Ni$_{2}$Cu$_{3}$ (R-3m) | GGA-PBEsol (remark: doubtful) | max. atomic spin moment m$_{s}$: 0.174 μB
Cs$_{4}$MnNi$_{3}$F$_{12}$ (R-3m) | r²SCAN | max. atomic spin moment m$_{s}$: 4.590 μB
KAgFeO2 (Cccm) | PBE+U | max. atomic spin moment m$_{s}$: 4.040 μB
Sr$_{2}$MnFe$_{2}$O$_{6}$ (C2/m) | r²SCAN | max. atomic spin moment m$_{s}$: 3.910 μB
Cr$_{2}$GeO$_{4}$F$_{2}$ (Pnma), using the V$_{2}$GeO$_{4}$F$_{2}$ cell parameters | vdW-DF-C09 | max. atomic spin moment m$_{s}$: 2.763 μB
V$_{3}$Zn$_{3}$B (Fd-3m) | GGA-PBE | max. atomic spin moment m$_{s}$: 0.000 μB
O3-NaCrO$_{2}$ | LDA (VWN) | max. atomic spin moment m$_{s}$: 2.614 μB
Cr3GeC (Cmcm) | GGA-PBE | max. atomic spin moment m$_{s}$: 1.350 μB